r2SCAN+SOC predicts that Y4ZnAl3 [P4/mmm, tetragonal] has a V/N of 23.2 Å³/atom. DFT-PBEsol gives the (11-20) surface of NaDySe2 [R-3m, rhombohedral] (4.1 Å thin film) an ionization potential (IP) of 4.89 eV. DFT-r2SCAN predicts that a neutral Te monovacancy (next to 1 Mg, 2 Pb and 3 Sn) in MgPbSn2Te4 [P2/m, monoclinic] (vs. pure elements, 32 atoms/cell) has a formation energy E_f of 2.25 eV. DFT (LDA) predicts that the (100) surface of SrAu3Sn2 [C2/m] (8.3 Å film) (remark: doubtful: it includes the strain energy of another functional's geometry) has a γ_surf of 0.93 J m-2. mBEEF predicts that Hg replacing In (site 1 of 2) in PtPd12In3 [P4/mmm, tetragonal] (1/6 substitution) has an average DOS within approximately ±0.4 eV of the Fermi level of 0.910 states/eV per atom. DFT-PBEsol predicts that CoNi3Ag2Al6 [I4mm] has an average DOS within approximately ±0.4 eV of the Fermi level of 0.426 states/eV per atom, a G_VRH of 57.92 GPa, a VRH-averaged elastic modulus E of 153.4 GPa, a highest phonon frequency at q = 0 for the cell used in the calculation of 356.3 cm-1, a mixing enthalpy with respect to P4/mmm Co2AgAl3 and P4/mmm Ni2AgAl3 of 6.465 meV/atom and a Poisson's ratio (Hill) of 0.324. DFT-r2SCAN predicts that chalcopyrite In0.5Ga0.5Sb has a calculated smallest valence-to-conduction band gap at the same k-point of 0.181 eV. In the lab, In0.5Ga0.5Sb (alloy, F-43m) shows a band gap of 0.34 eV. r2SCAN+SOC predicts that Ti2NbCN2 [I4mm, tetragonal] has a formation enthalpy of -1.44 eV per atom.